Calculated properties

Formula  Space group  System  Method  Remark  Result
tetragonal Ba3 Ge1 O5(101) slab  P4/ncc, #130  outermost layer half a plane of O, subsurface O, O, Ba2O, O, Ba2Ge2, O, Ba2O, O, O, 2 O and O  r2SCAN meta-GGA  -  position of filled surface states above the valence band edge 0.14 eV; lowest empty surface level below the bottom of the conduction band 0.67 eV; directionally averaged tensile surface stress 0.3 N/m
orthorhombic K1 Na1 S1  Pnma, #62  F_S  HSE06 hybrid DFT  -  trap level Et − Ev (+/0) 2.94 eV; trap depth Ec − Et (+/0) 0.67 eV
rhombohedral Li7 Nb1 O6(11-23) slab  R3, #146  outermost layer Li, subsurface 2 Li, from the bulk band edges  r2SCAN meta-GGA  -  electron affinity 0.78 eV
stannite-type CuZn2InS4  -  Al_Zn, at the defect's most favorable μ limit  r2SCAN with HSE06 band edges  -  charge-state +1 formation energy (EF at the VB maximum) -0.87 eV; charge-state 0 formation energy (EF at the VB maximum) 1.15 eV
monoclinic Cd1 Hg2 S3(010) slab  Cc, #9  outermost layer Hg2S2, subsurface HgCdS2, from the bulk band edges  r2SCAN+rVV10  -  ionization potential (IP) 6.04 eV
rutile tin(IV) oxide  P42/mnm, #136  V_Sn–H_i pair  PBE0  v_Sn–H_i can rearrange into a lower defect; v_Sn can rearrange into a lower defect  Eb for V_Sn[3-] + H_i[+] ⇌ (V_Sn–H_i)[2-] (energy cost of separating the pair) 3.06 eV
anti-Ruddlesden-Popper Ba4Sb2O  -  V_O  r2SCAN+rVV10 with HSE06 band edges  further charges may be stable; The perfect crystal gains by a distortion that a defect or a carrier set off in another calculation, so it is probably unstable at 0 K, and these numbers are for the undistorted form  trap level Et − Ev (2+/+) 0.20 eV; trap depth Ec − Et (2+/+) 0.96 eV
tetragonal Ga2 Sn1 Te1(110) slab  I-42d, #122  outermost layer Ga2 Sn1 Te1, subsurface Ga2 Sn1 Te1, from the bulk band edges  r2SCAN+rVV10  -  electron affinity 4.22 eV